Simulation summary

| formula | space group | system | functional | cell volume per atom [A^3/atom] |
|---|---|---|---|---|
| Fe6MnPdB4 | Amm2 | - | DFT-PBEsol | 9 |
| rhombohedral ordered Ga0.75Al0.25P0.5Sb0.5 | R3m, rhombohedral | uniaxially strained by +2.4% along [11-20] | CAM-B3LYP+SOC | 25 |